First-principles data

PSe [P21/c]; r²SCAN+rVV10; bulk modulus B0 14 GPa
Sn3Se4 [R-3m]; r2SCAN; bulk modulus B0 28 GPa
Ag8Cd15Al8IrO32 [I-4]; r2SCAN; bulk modulus B0 91 GPa
NiAsO4 [I41md]; r2SCAN; bulk modulus B0 198 GPa
Sc11Ga20OsO48 [P1]; r2SCAN; bulk modulus B0 173 GPa
Tm7Ta8MnC16 [P-1]; r2SCAN; bulk modulus B0 220 GPa
Zr2ReIn [Fm-3m]; r2SCAN; bulk modulus B0 152 GPa
Zr2TiRh3 [P4/mmm]; r2SCAN; bulk modulus B0 184 GPa